First-principles data

r2SCAN meta-GGA gives LuCo2Si2 in I4/mmm a net magnetic moment μ of 0.00 μB/atom.
r2SCAN meta-GGA predicts that W2MoC3 in P-62m has a net magnetic moment μ of 0.00 μB/atom.
HSE (33% exact exchange) predicts that GaN–5% AlN solid solution with 10^16.3 cm⁻³ Mg doping, grown at 1050 °C (anion share 1) has an acceptor ionisation energy of 0.483 eV.
DFT (PBE) gives 1H-CaAlSi(10-11) surface in P-6m2 a surface energy per unit area of 0.75 J/m².
r2SCAN meta-GGA predicts that K2CdF4 in Pbam has a formation energy per atom of -2.77 eV/atom.
r2SCAN+rVV10 gives Ra3ScPo2S3(1 1 1) surface in Fmm2 a surface energy per unit area of 0.31 J/m².
DFT (PBEsol) predicts that ZnAl2Te4 in I-4 has a net magnetic moment μ of 0.00 μB/atom.
r2SCAN meta-GGA predicts that LaIrZnSnGe in P4/nmm has an average volume per atom of 21.2 Å³/atom.
r2SCAN meta-GGA gives Nd2NiSb2 in P-4m2 an average volume per atom of 26.8 Å³/atom.
r2SCAN meta-GGA predicts that the (10-14) surface of La2PtGe in R-3m has a surface energy per unit area of 0.64 J/m².
rev-vdW-DF2 predicts that YSBr in Pmmn has a formation energy per atom of -2.10 eV/atom.
r2SCAN meta-GGA gives Ca3Pd4Si4 in I4/mmm a formation energy per atom of -0.76 eV/atom.
r2SCAN meta-GGA predicts that ilmenite NaSbO3 in R-3 has a net magnetic moment μ of 0.00 μB/atom.
HSE06 hybrid DFT gives beta-Cd(OH)2 a theoretical lowest direct bandgap of 3.85 eV.
DFT (PBE) gives CsCaAl6Si2 in P4/mmm a formation energy per atom of -0.10 eV/atom.
DFT (PBE) gives CsPtGa in P4/nmm a formation energy per atom of -0.37 eV/atom.